DFT results

Crystal & System & Method & Remark & Bond-averaged S-Zn ICOHP for added S atoms with Zn coordination number 3 [eV] & Mean ICOBI per S–Zn bond, added S with 3 Zn neighbors \\
\hline
initially bare wurtzite ZnO(10-10) with 0.7 × 10¹⁴ O cm⁻² replaced by S & 1.34 nm² supercell & r2SCAN+rVV10 & from a provisional projection & -2.51 & 0.42 \\